At the PBEsol ΔSCF on r²SCAN+rVV10 geometries level, a surface Ru atom (bonded to 6 Al and 4 Ru, and to I of the adsorbate; 0.1 Å above the adsorbate-free surface's top heavy atom; one of 6 alike) beside intact adsorbed HfI4 on bare RuAl(110) surface (coverage = 1.00/nm2) (remark: its lab check passed, but had no case like this; partly dissociated, with a bond stretched by over 18%) shows a Ru 3d5/2 relative binding energy (substrate line set to zero) of -0.09 eV.